Simulation summary

According to PET-MAD-S 1.6 (machine-learned potential), Na8Al3InPb4 (P-6m2, no. 187) has a lowest Γ-point phonon frequency excluding acoustic modes (imaginary reported as negative) of -43.29 cm⁻¹.

According to PET-OMAD-S (machine-learned potential), In3Sn (Cmmm, no. 65) (+0.75% biaxial strain parallel to (010)) (remark: doubtful: it relaxed to a cell whose proportions differ from the given one's by over 8%; without LO-TO splitting) has a highest Γ-point phonon frequency of 110 cm⁻¹.